DFT results

- Hg3(BO3)2 in R-3c, rhombohedral: r2SCAN+rVV10 volumetric mass density 8.19 g/cm^3, formation energy with respect to competing phases -20 meV atom⁻¹, cohesive energy Ec 4.35 eV atom⁻¹
- BaZnAl in Pmma, orthorhombic: r2SCAN+rVV10 volumetric mass density 4.89 g/cm^3, cohesive energy Ec 2.79 eV atom⁻¹, total DOS at the Fermi energy 0.472 per eV per atom
- Tl3B2Cl9 in P-1: r2SCAN+rVV10 volumetric mass density 4.23 g/cm^3, formation energy with respect to competing phases 52 meV atom⁻¹, cohesive energy Ec 3.41 eV atom⁻¹
- HgIn(CO3)2 in R-3, rhombohedral: r2SCAN volumetric mass density 5.53 g/cm^3, formation energy with respect to competing phases 57 meV atom⁻¹, cohesive energy Ec 4.80 eV atom⁻¹
- Rh2TaSbO8 in Cmm2: r2SCAN volumetric mass density 7.87 g/cm^3, formation energy with respect to competing phases -1 meV atom⁻¹, cohesive energy Ec 5.42 eV atom⁻¹
- Sc2IrPt2Ge2 in Pbam, orthorhombic, spin-unpolarized: r2SCAN volumetric mass density 11.66 g/cm^3, cohesive energy Ec 5.95 eV atom⁻¹, total DOS at the Fermi energy 0.28 per eV per atom
- ThClF3 in C2/m: r2SCAN+rVV10 volumetric mass density 6.86 g/cm^3, formation energy with respect to competing phases 18 meV atom⁻¹, cohesive energy Ec 6.03 eV atom⁻¹
- Na3ICl2 in C2/c, monoclinic: PBE volumetric mass density 2.28 g/cm^3, formation energy with respect to competing phases 48 meV atom⁻¹, cohesive energy Ec 2.85 eV atom⁻¹
- B2 YIn in Pm-3m, cubic: r2SCAN volumetric mass density 6.39 g/cm^3, formation energy with respect to competing phases 18 meV atom⁻¹, cohesive energy Ec 3.86 eV atom⁻¹, total DOS at the Fermi energy 0.46 per eV per atom
- NaNiAs in P63/mmc: r2SCAN volumetric mass density 4.48 g/cm^3, formation energy with respect to competing phases 142 meV atom⁻¹, cohesive energy Ec 3.15 eV atom⁻¹, total DOS at the Fermi energy 0.66 per eV per atom
- Cs2Rh3Nb3Te12 in P1, triclinic: r2SCAN+rVV10 volumetric mass density 5.82 g/cm^3, formation energy with respect to competing phases 22 meV atom⁻¹, cohesive energy Ec 4.11 eV atom⁻¹
- MoMnB2 in Pmc21, orthorhombic: r2SCAN volumetric mass density 7.49 g/cm^3, cohesive energy Ec 5.79 eV atom⁻¹, total DOS at the Fermi energy 0.27 per eV per atom